o-hafnium oxide (#29), Sr dopant on a Hf site next to H in an interstitial position
functional: PBE0
remark: the host may rearrange around Sr_Hf–H_i(+2); the host may rearrange around Sr_Hf–H_i(+1)
E(+1/+2) - E_VBM: 0.95 eV

3C-silicon carbide (#216), B dopant on a Si site
functional: r²SCAN with HSE06 band edges
E(-1/0) - E_VBM: 0.18 eV
E_CBM - E(-1/0): 2.05 eV
experiment: SiC (3C, F-43m): defect level above the valence band = 0.3 eV (for B, acceptor, shallow boron level), defect level above the valence band = 0.735 eV (for B, 300 K, acceptor)

orthorhombic CaGe2O5, Ca on the Ge site, Wyckoff position 4h (0.11, 0.65, 0.5)
functional: r²SCAN with HSE06 band edges
remark: further charges may be stable
E(-2/-1) - E_VBM: 2.51 eV
E_CBM - E(-2/-1): 2.37 eV

zircon-type yttrium arsenate, Mg dopant on an Y site
functional: DD-RSH-CAM
remark: further charges may be stable
E(-1/0) - E_VBM: 2.46 eV
E_CBM - E(-1/0): 5.69 eV

Cs2ZrF6 (P-3m1), interstitial H
functional: r²SCAN with HSE06 band edges
E(-1/+1) - E_VBM: 6.20 eV
E_CBM - E(-1/+1): 3.02 eV

monoclinic Na2BeSiO4 (#14), Al dopant on a Be site
functional: DD-RSH-CAM
remark: further charges may be stable
E(0/+1) - E_VBM: 8.09 eV
E_CBM - E(0/+1): 1.18 eV
E(-1/0) - E_VBM: 8.57 eV
E_CBM - E(-1/0): 0.71 eV

monoclinic Sn(SeO3)2 (tin(IV) selenite) (#14), Al dopant on a Sn site
functional: HSE
remark: further charges may be stable
E(-1/0) - E_VBM: 0.61 eV
E_CBM - E(-1/0): 4.34 eV

Cd2Sn2SbP3 (C2), Nb on Sn's site
functional: r²SCAN+rVV10 with HSE06 band edges
E(0/+1) - E_VBM: 0.42 eV
E_CBM - E(0/+1): 0.39 eV